First-principles data

adsorbed CH3NHCH2CH2N(CH3)CH3 on Al-terminated NiAl(100) | rev-vdW-DF2 (remark: this method missed its lab check) | adsorption energy (negative if bound) -2.09 eV | formation energy (against CH4(g), NH3(g) and H2(g)) 2.90 eV
Si0.5Ge0.5(100), with OH on each dimer's Si and H on its Ge, on alternate sides of the row, surface Si atom (bonded to 2 Si and Ge, and to F of the adsorbate; 3.0 Å below the adsorbate-free surface's top heavy atom) beside reacted SF6 (split into F4S (with no bond to the surface) and 2 × F (on Si)), coverage 0.82 per nm² | r²SCAN on r²SCAN+rVV10 geometries (remark: one random arrangement of the alloy; other products may be lower) | Bader charge of Si (ground state) 0.81 e | Bader charge of Si (with the core hole, counting its charge) -0.17 e
elementary step OCHCC(O)O* + * → CC(O)O* + HCO* on Ir(100) | optB88-vdW//rev-vdW-DF2 (remark: the same calculation in rev-vdW-DF2 missed its lab check) | activation barrier from the adsorbed reactant 1.11 eV
clean ruthenium (10-10) surface, ordered monolayer of the phosphonic acid C4H11O3P (R-PO(OH)2 → RPO3H* + ½ H2, R = butyl), 3.49 molecules per nm², 2 per cell | optB88-vdW on rev-vdW-DF2 geometries (remark: this kind of calculation missed its lab check; such changes were mostly too negative; noisy by about 0.05 eV) | change in work function on coating -1.36 eV
SiCl3F adsorbed on Si/Ti-terminated Ti5Si3(0001) | r²SCAN+rVV10//rev-vdW-DF2 (remark: the same calculation in rev-vdW-DF2 missed its lab check; run without spin, with rev-vdW-DF2's change with spin added; the program warned about an electronic state) | adsorption energy (negative if bound) -2.39 eV | formation energy (against HF(g), SiH4(g), HCl(g) and H2(g)) -6.26 eV
amorphous InGaZnO4 quenched at 3 K/ps, O atom (neighbours Ga at 1.83 Å (which has 4 O), Zn at 1.98 Å (5 O), Zn at 2.02 Å (4 O), In at 2.24 Å (6 O); 2.24 Å from the defect) at an O vacancy (charge +2; the missing O was bonded to 2 Ga and 2 Zn; nearest metals Ga at 2.1 Å, Zn at 2.2 Å, Zn at 2.3 Å, Ga at 2.4 Å and In at 3.4 Å), 1 eV broadening, energy scale calibrated to ZnO's measured peak | LAK with a full core hole on r²SCAN geometries (remark: such values missed their lab check; a learned potential made the glass) | onset of the O K-edge absorption (where the cross-section reaches 0.25 Mb) 531.88 eV | centroid of the O K-edge absorption (over 528 to 548 eV) 539.07 eV | peak energy of the O K-edge absorption (1st of 4 peaks) 534.5 eV | peak energy of the O K-edge absorption (2nd of 4 peaks) 536.2 eV | peak energy of the O K-edge absorption (3rd of 4 peaks) 537.8 eV | peak energy of the O K-edge absorption (4th of 4 peaks) 540.6 eV
short-circuited capacitor of (001)-oriented monoclinic Hf0.5Zr0.5O2 (space group P21/c) with (110)-oriented platinum electrodes, 8 cation planes thick, ordered alloy, clamped to the polar phase's lattice, twofold axis a along the polar phase's long axis, fcc Pt strained to fit the film, abrupt single-domain model | PBEsol with a finer k-mesh on r²SCAN+rVV10 geometries (remark: the same calculation in HSE06 missed its lab check; the electrode is strained by up to 5.7%; an electrode reconstructed) | electron barrier (mean of both interfaces) 1.67 eV | hole barrier (mean of both interfaces) 2.12 eV
Ta/Au(111) (single adatom) | r²SCAN+rVV10 | distance to the nearest Au atom (at the easiest hop's saddle) 2.48 Å | height above the clean surface's outermost atom (at the easiest hop's saddle) 1.59 Å | Bader charge (at the easiest hop's saddle) 1.31 e | magnitude of its Hirshfeld spin moment (at the easiest hop's saddle) 1.04 μB
single adatom of Bi at a step of type A (square microfacet) on Hf(0001) | r²SCAN+rVV10 (remark: this method missed its lab check on barriers; the slab's magnetism may be an artefact) | hopping barrier on the upper terrace 0.088 eV | barrier for descending the step by a hop, from its upper edge 0.794 eV | Ehrlich-Schwoebel barrier by a hop (descent saddle less terrace saddle) 0.742 eV
zinc-blende gallium monophosphide, nearest-neighbor N_P–H_i pair, charge 0, C3v symmetry | HSE06 at r²SCAN's lattice | bond length N-H (at the defect, 64-site cell, one k-point) 1.040 Å
surface decomposition of SiHBr* to SiH* + Br* on the Si termination of Mo5Si3(110) | rev-vdW-DF2 | Si-Br distance in the transition state (breaking bond) 2.69 Å | magnitude of the transition state's imaginary frequency (rigid slab) 89 cm-1 | net Bader charge on the adsorbate in the transition state -0.37 e | zero-point correction to the forward barrier -0.02 eV
wurtzite GaN (P63mc), Be on Ga's site next to interstitial H, charge 0, atom: Be with 3 N at 1.70 Å, part of the defect | PBEsol ΔSCF on r²SCAN geometries (remark: such values missed their lab check, which had only other elements) | core-level Be 1s binding-energy shift (relative to Be on Ga's site at charge -1) 0.76 eV
rutile germanium(IV) oxide, Y_Ge center, charge 0, spin 1/2, about Cs symmetry, nucleus: O with 3 Ge at 1.88 to 1.93 Å, 2.58 Å from the atom with the most spin, mean of 2 alike | hybrid DFT (HSE06) | isotropic ¹⁷O hyperfine coupling a -7.20 MHz | axial ¹⁷O hyperfine coupling b (A∥ = a + 2b) -7.85 MHz | quadrupole coupling eQVzz/h of ¹⁷O 7.60 MHz | field-gradient asymmetry η 0.13 | net spin on the atom (in its Voronoi cell) 0.041 electrons | net s spin on the atom (in its PAW sphere) 0.001 electrons
rhodium monosilicide (#62), chlorine trapped by the rhodium vacancy | RPBE on rescaled r²SCAN geometries (remark: not checked against measurements) | log10 of the vacancies per host atom needed to trap half of the Cl (100 °C) -48.9 | log10 of the vacancies per host atom needed to trap half of the Cl (400 °C) -27.1 | log10 of the vacancies per host atom needed to trap half of the Cl (800 °C) -17.0
low quartz (silicon(IV) oxide), nearest-neighbor Ga_Si–Li_i pair, charge 0 | DFT (r2SCAN) | Bader charge of Si (mean over 2 atoms 3.7 Å from the defect's centre) 3.25 e | Bader charge of Si (one atom 3.9 Å from the defect's centre) 3.25 e | Bader charge of Si (one atom 4.0 Å from the defect's centre) 3.26 e
uncovered TiN(100) surface, reaction Si(OEt)4 → Si(OEt)3* + OEt* (dissociative adsorption), 1.16 nm² cell | r²SCAN+rVV10 (remark: this method missed its lab check on barriers; a higher saddle may lie on the way; crowded by its periodic images) | activation barrier (from the adsorbed state) 1.33 eV | transition-state energy (relative to the separated reactants) -1.39 eV | reverse barrier 0.64 eV | overall barrier (largest rise from any state to a later one) 1.33 eV